DFT results

Q: What does HSE06 with spin-orbit coupling give for BeSiAs2 in Pna21, No. 33?
A: The calculated energy gap is 1.44 eV.

Task: estimate the hybrid DFT (HSE06) result for DyHoErYO6 in Ibca, No. 73 (remark: 4f levels left out).
Answer: calculated energy gap 5.51 eV

Task: estimate the r²SCAN+rVV10 result for Ba10V6O25 in P-6, No. 174.
Answer: calculated energy gap 2.54 eV

Task: estimate the r²SCAN+rVV10 result for (SF6)(F2) in R-3, No. 148.
Answer: calculated energy gap 4.37 eV

Q: What does GW (G₀W₀@r²SCAN) give for TaNbO4F2 in Pnma, No. 62 (start: r²SCAN)?
A: The calculated energy gap is 4.54 eV.

Task: estimate the DFT (r2SCAN) result for NaCaLa4Pt6As6 in P-3m1.
Answer: calculated energy gap 0.00 eV

Task: estimate the DFT (r2SCAN) result for FeNi6Al in Fm-3m, No. 225.
Answer: calculated energy gap 0.00 eV

Task: estimate the hybrid DFT (HSE06) result for Mg4Cd10SnTe16 in Cm.
Answer: calculated energy gap 1.19 eV